Computed values

formula	system	theory	remark	infrared intensity (per cell, field normal to the surface) [km/mol]
low-cristobalite SiO2(101) (single-silanol coverage: 4.9 nm⁻²)	band of the O-H stretch of weakly hydrogen-bonded OH bonded to Si (the higher in wavenumber of 2 such; 2 modes per cell) at the reacting site before the step O-H* + SiMe3(NMe2) → O-SiMe3* + HNMe2, 1.6 nm² cell	r2SCAN+rVV10	not checked against measurements	7.8